| formula | symmetry | case | method | r2SCAN+U bandgap with 4f electrons treated as valence [eV] |
|---|---|---|---|---|
| BaGdPd₂P₂ | No. 194 | U: 5, valence: 3 | r2SCAN+U, with Gd³⁺ and U = 5 eV | 0.00 |